Crystal; Symmetry; Case; Functional; Seebeck coefficient at 600 K and a hole concentration of 10²¹ cm⁻³ with a scattering rate proportional to the density of states [μV K⁻¹]
RbCuH2; Immm, orthorhombic; temperature: 600, bands: hse06, doping: 21; Boltzmann transport with scattering in proportion to the density of states (r2SCAN's bands fitted to HSE06's, with spin-orbit coupling); 62